Q: What does hybrid DFT (HSE06) give for a (11-20)-oriented surface of CsIO3 (No. 160) (terminated by O over CsIO, from the bulk band edges)?
A: The conduction band minimum below the vacuum level is 2.6 eV.

Task: estimate the DFT (r2SCAN) result for a (010)-oriented surface of CrS6ScY2 (No. 14) (terminated by S over S and Y, from the bulk band edges).
Answer: conduction band minimum below the vacuum level 4.6 eV